DFT results

According to rev-vdW-DF2//r²SCAN+rVV10, the reaction O-[C3H9Si]* + GaCl3 → O-GaCl2* + [C3H9Si]Cl at a full inhibitor layer of (dimethylamino)trimethylsilane (bound by SiMe3(NMe2) + H* → SiC3H9* + C2H7N; 2.8 per nm²) on non-crystalline SiO2 with 4.1 surface OH groups per square nanometer (1.45 nm² surface unit cell) (remark: not checked against measurements; one patch of a glass that a learned potential made; the slab has a lower form) has a saddle-point energy relative to the isolated reactants of 1.03 eV, an activation energy Ea referenced to the adsorbed state of 1.57 eV, an E(adsorbed products) − E(separated reactants) of 0.15 eV and a reaction energy between isolated reactants and isolated products of 0.09 eV.
According to r²SCAN+rVV10, H2O adsorbed on a full inhibitor layer of isopropanol (bound by iPrOH → C3H7O* + ½ H2; 3.4 per nm²) on bare Cu(111) (1.48 nm² cell) has a shortest distance from the molecule's H to the surface's Cu of 2.52 Å and a q_Bader of the adsorbed molecule of -0.06 e.
According to transition-state theory on optB88-vdW//r²SCAN+rVV10, (cyclopentadienyl)trimethoxohafnium adsorbed on a full inhibitor layer of butanethiol (bound by BuSH + OH* → C4H9S* + H2O; 3.3 per nm²) on non-crystalline HfO2 with 6.7 surface OH groups per square nanometer (1.19 nm² surface unit cell) (remark: not checked against measurements; one patch of a glass that a learned potential made; with estimated vibrations) has an Arrhenius activation energy of molecular desorption at 250 °C of 0.85 eV, a log10 k_des (k_des in s⁻¹) for desorption of the intact molecule at 150 °C of 8.2, a log10 k_des (k_des in s⁻¹) for desorption of the intact molecule at 250 °C of 10.2 and a log10 k_des (k_des in s⁻¹) for desorption of the intact molecule at 350 °C of 11.5.
At the r²SCAN+rVV10 level, the reaction [C6H6N]* + Ru(EtCp)2 → EtCp* + [C6H6N]Ru(EtCp) (Ru(EtCp)2 = bis(ethylcyclopentadienyl)ruthenium) at a full inhibitor layer of aniline (bound by aniline + OH* → C6H6N* + H2O; 2.7 per nm²) on amorphous MoO3 surface bearing 4.1 OH groups per square nanometer, a model of the native oxide on Mo metal (1.46 nm² surface unit cell) (remark: not checked against measurements; one patch of a glass that a learned potential made) shows an E(adsorbed products) − E(separated reactants) of 1.02 eV and a reaction energy between isolated reactants and isolated products of 2.68 eV.
According to optB88-vdW//r²SCAN+rVV10, Mo(CO)6 adsorbed on a full inhibitor layer of N,N-dimethylaniline (bound by PhNMe2 → C8H10N* + ½ H2; 2.2 per nm²) on clean TiN(100) surface (1.78 nm² surface unit cell) (remark: not checked against measurements) has a ΔE_ads for the molecularly adsorbed state (negative = stable) of -0.60 eV.
At the r²SCAN+rVV10 level, the reaction HfCl4 → HfCl3* + Cl* at a full inhibitor layer of aniline (bound by aniline → C6H6N* + ½ H2; 3.9 per nm²), less one molecule per cell, on Mo(110)-(2×1)-O (0.5 ML, threefold hollow sites) (1.82 nm² surface unit cell) shows a reacting Hf-Cl distance at the transition state of 3.09 Å, a reacting Hf-O distance at the transition state of 2.21 Å and a reacting Cl-Mo distance at the transition state of 2.53 Å.
According to rev-vdW-DF2//r²SCAN+rVV10, tricarbonyl(trimethylenemethane)ruthenium adsorbed on a full inhibitor layer of (dimethylamino)trimethylsilane (bound by SiMe3(NMe2) → SiC3H9* + C2H6N*; 1.2 per nm²), less one molecule per cell, on W(110), with half a layer of O in threefold hollows (2×1) (1.70 nm² cell) (remark: not checked against measurements) has a ΔE_ads for the molecularly adsorbed state (negative = stable) of -0.66 eV.
According to transition-state theory on optB88-vdW//r²SCAN+rVV10, the reaction AlHMe2 → AlHMe* + Me* (AlHMe2 = hydridodimethylaluminium) on pristine Ru(0001) (10 Pa gas pressure, 1.01 nm² cell) (remark: r2SCAN+rVV10 missed its lab check on sticking probabilities; an upper limit; no saddle was found) has a log10 of the reaction probability at 250 °C of 0.0.
According to transition-state theory on r²SCAN+rVV10, the reaction Ru(tmm)(CO)3 → C7H5O3Ru* + H* (by C-H scission; Ru(tmm)(CO)3 = tricarbonyl(trimethylenemethane)ruthenium) at a full inhibitor layer of trimethoxy(propyl)silane (bound by Si(nPr)(OMe)3 → SiC6H15O3* + ½ H2; 1.4 per nm²) on pristine Co(0001) (10 Pa gas pressure, 1.47 nm² cell) (remark: not checked against measurements; from a constrained structure, not a true saddle; the inhibitors move aside, over an unknown barrier; the rate leaves out the wait in a deeper state, so may be far too fast; the top may be a constrained point on the way into the layer; with estimated vibrations) has a lg(r_net / s⁻¹) per site, competing pathways excluded, T = 150 °C of 0.5, a lg(r_net / s⁻¹) per site, competing pathways excluded, T = 250 °C of 0.2 and a lg(r_net / s⁻¹) per site, competing pathways excluded, T = 350 °C of 0.1.
At the transition-state theory on HSE06-D3(BJ)//r²SCAN+rVV10 level, tricarbonyl(trimethylenemethane)ruthenium adsorbed on a full inhibitor layer of 1,2-ethanedithiol (bound by ethanedithiol + NH2* → C2H5S2* + NH3; 3.4 per nm²) on non-crystalline Si3N4 with 4.3 surface NH2 and 4.3 surface NH per square nanometer (1.16 nm² surface unit cell) (remark: not checked against measurements; one patch of a glass that a learned potential made; the reference layer relaxed to a lower form; the slab has a lower form; with estimated vibrations) shows a log10 k_des (k_des in s⁻¹) for desorption of the intact molecule at 150 °C of 12.1.
According to r²SCAN+rVV10, the reaction C4H9S* → C4H8 + SH* at a full inhibitor layer of butanethiol (bound by BuSH + OH* → C4H9S* + H2O; 5.7 per nm²) on wurtzite CoO(0001) with 5.7 bridging OH per nm² (a model of cobalt's native oxide) (1.40 nm² cell) (remark: a structure isn't fully relaxed) has a Bader charge of the reacting S atom at the transition state of -0.81 e and a Bader charge of the reacting H atom at the transition state of 0.14 e.
At the transition-state theory on rev-vdW-DF2//r²SCAN+rVV10 level, the reaction MoOCl3* + H2 → MoHOCl2* + HCl on amorphous Ta2O5 with 4.7 OH per nm², carrying the product of O-H* + MoOCl4 → O-MoOCl3* + HCl (1.27 nm² cell, gas at 10 Pa) (remark: not checked against measurements; a lower path may exist; one patch of a glass that a learned potential made; the precursor's own reaction is doubtful; the slab has a lower form) shows a lg(r_net / s⁻¹) per site, competing pathways excluded, T = 150 °C of -9.1, a lg(r_net / s⁻¹) per site, competing pathways excluded, T = 250 °C of -6.9, a lg(r_net / s⁻¹) per site, competing pathways excluded, T = 350 °C of -5.4 and a lg(r_net / s⁻¹) per site, competing pathways excluded, T = 450 °C of -4.3.
At the rev-vdW-DF2//r²SCAN+rVV10 level, the reaction O-H* + Ru(EtCp)2 → O-Ru(EtCp)* + EtCpH (Ru(EtCp)2 = bis(ethylcyclopentadienyl)ruthenium) at a full inhibitor layer of aniline (bound by aniline + OH* → C6H6N* + H2O; 3.8 per nm²), less one molecule per cell, on model Ru native oxide: disordered RuO2 overlayer on Ru(0001), 3.8 OH per nm² (1.57 nm² surface unit cell) (remark: not checked against measurements; its electronic state is in doubt; one patch of a glass that a learned potential made) shows a saddle-point energy relative to the isolated reactants of 1.21 eV, an activation energy Ea referenced to the adsorbed state of 2.33 eV, a TS energy on the inhibited surface relative to that on the uninhibited surface, each at its best site of 0.75 eV, an E(adsorbed products) − E(separated reactants) of 0.84 eV and a reaction energy between isolated reactants and isolated products of 1.20 eV.
At the rev-vdW-DF2//r²SCAN+rVV10 level, the reaction Mo(PhEt)2 → Mo(PhEt)* + PhEt (Mo(PhEt)2 = bis(ethylbenzene)molybdenum) on native oxide of tungsten, modeled as amorphous WO3 with 4.1 OH per nm² (1.46 nm² surface unit cell) (remark: r2SCAN+rVV10 missed its lab check on barriers; a lower path may exist; an electron probably moves on adsorption; from a constrained structure, not a true saddle; its electronic state is in doubt; one patch of a glass that a learned potential made; the adsorbed molecule is an ion) shows an activation energy Ea referenced to the adsorbed state of 1.02 eV.
According to r²SCAN+rVV10, the reaction O-H* + Ru(EtCp)2 → O-Ru(EtCp)* + EtCpH (Ru(EtCp)2 = bis(ethylcyclopentadienyl)ruthenium) at a full inhibitor layer of (dimethylamino)trimethylsilane (bound by SiMe3(NMe2) + H* → SiC3H9* + C2H7N; 2.8 per nm²), less one molecule per cell, on wurtzite-phase ZnO(0001) hydroxylated to a coverage of 5.6 bridge-bonded OH per nm² (1.44 nm² surface unit cell) (remark: an unconfirmed saddle; the polar slab has an unscreened field) has a Bader charge of the reacting O atom at the transition state of -1.13 e, a Bader charge of the reacting H atom at the transition state of 0.29 e, a Bader charge of the reacting Ru atom at the transition state of 0.86 e and a Bader charge of the reacting C atom at the transition state of -0.18 e.
At the r²SCAN+rVV10 level, the reaction MoOCl3* + H2 → MoHCl3(OH)* on Cu2O(100), 5.6 bridging OH per nm², as native-oxide model for Cu, with O-MoOCl3* from MoOCl4 + O-H* → O-MoOCl3* + HCl (1.43 nm² surface unit cell) (remark: the precursor's own reaction is doubtful) shows a dTS(H–O) of the bond formed in the reaction of 1.15 Å, a dTS(Mo–H) of the bond formed in the reaction of 1.84 Å, a H-H distance at the transition state, for a bond that the reaction breaks of 1.19 Å and a lower limit of the transition-state imaginary frequency of 1311 cm-1.
According to HSE06-D3(BJ)//r²SCAN+rVV10, the reaction O-H* + Ru(dmbd)(CO)3 → O-Ru(CO)3(dmbd·H)* (Ru(dmbd)(CO)3 = tricarbonyl(2,3-dimethylbutadiene)ruthenium) on amorphous Si2N2O slab bearing NH2 (1.7 nm⁻²), OH (3.4 nm⁻²) and NH (3.4 nm⁻²) (1.18 nm² surface unit cell) (remark: r2SCAN+rVV10 missed its lab check on barriers; its edge-sharing tetrahedra may be unusually reactive; one patch of a glass that a learned potential made; the slab has a lower form) has an activation energy Ea referenced to the adsorbed state of 2.10 eV and a saddle-point energy relative to the isolated reactants of 1.22 eV.
At the transition-state theory on optB88-vdW//r²SCAN+rVV10 level, the reaction MoO2Cl2 → MoO2Cl* + Cl* at a full inhibitor layer of butanethiol (bound by BuSH → C4H9S* + ½ H2; 5.7 per nm²), less one molecule per cell, on pristine Ir(111) (10 Pa gas pressure, 1.59 nm² cell) (remark: not checked against measurements; from a constrained structure, not a true saddle; the adsorbed precursor is ionized, so this holds only at about one per cell; the product can fall back, so it assumes a further step that takes 1 s; the top may be a constrained point on the way into the layer; with estimated vibrations) shows a lg(r_net / s⁻¹) per site, competing pathways excluded, T = 250 °C of 1.8, a lg(r_net / s⁻¹) per site, competing pathways excluded, T = 400 °C of -1.6 and a lg(r_net / s⁻¹) per site, competing pathways excluded, T = 550 °C of -3.8.